Calculated properties

crystal & symmetry & system & functional & remark & result \\
\hline
tetragonal HfAl₃ & No. 139 & free-standing (112) slab, 0.94 nm thick,, D022-type, 4 atomic planes & r²SCAN & - & density of states at the Fermi level 0.391 states/(eV atom) \\
hexagonal vanadium disilicide & No. 180 & random distribution of interstitial oxygen, concentration of 3.2 per 100 lattice sites, magnetic moments initialized parallel & LDA on PBEsol geometries & the interstitials may not be on their most stable site & density of states at the Fermi level 0.57 states/(eV atom) \\
Ni & Fm-3m & free-standing 0.49 nm thick (110) film, 4 atomic layers & r2SCAN on rescaled PBEsol geometries & - & density of states at the Fermi level 0.972 states/(eV atom) \\
cubic tantalum & No. 229 & Mo randomly substituted for Ta, 6.0 defects per 100 lattice sites & PBEsol & - & density of states at the Fermi level 1.1 states/(eV atom) \\
tetragonal Al₃Os₂ & No. 139 & free-standing [110] nanowire (d = 0.63 nm), 10 atoms/cell, cell formula Al₆Os₄ & RPBE on rescaled r2SCAN geometries & functionals differ widely on its moments & density of states at the Fermi level 0.707 states/(eV atom) \\
cubic ScAl₂ & No. 227 & free-standing [110] nanowire (d = 0.46 nm), 5 atoms/cell, cell formula Al₃Sc₂ & PBEsol on rescaled r2SCAN geometries & - & density of states at the Fermi level 1.52 states/(eV atom) \\
trigonal Al₃Cu₂ & No. 164 & free-standing [10-10] nanowire (d = 0.74 nm), 21 atoms/cell, cell formula Al₁₃Cu₈ & PBEsol on rescaled r2SCAN geometries & partly reconstructed from the ideal cut & density of states at the Fermi level 0.406 states/(eV atom) \\
Co & P63/mmc & free-standing 1.19 nm thick (0001) film, 6 atomic layers, with 9.6 N atoms/nm² adsorbed in an ordered layer on the top face & r2SCAN on rescaled PBEsol geometries & - & N(EF) per atom of the conductor 0.733 states/(eV atom) \\
a-Ru₅₀Ti₅₀ & - & generated by melt quenching & r2SCAN on PBEsol geometries & a learned potential made the glass & density of states at the Fermi level 0.75 states/(eV atom) \\
TiSi2 & Fddd & randomly placed Co atoms on Ti sites, 11.9 per 100 lattice sites, or 36% of the Ti sites & LDA on PBEsol geometries & - & density of states at the Fermi level 0.40 states/(eV atom) \\
orthorhombic Ru₂Si & No. 62 & free-standing [100] nanowire (d = 0.87 nm), 24 atoms/cell, cell formula Ru₁₆Si₈ & PBEsol on rescaled r2SCAN geometries & partly reconstructed from the ideal cut & density of states at the Fermi level 0.664 states/(eV atom) \\
cubic AlSc & No. 221 & free-standing (100) slab, 0.51 nm thick,, 3-layer slab, Al-terminated on both sides & PBEsol on rescaled r2SCAN geometries & - & density of states at the Fermi level 0.820 states/(eV atom) \\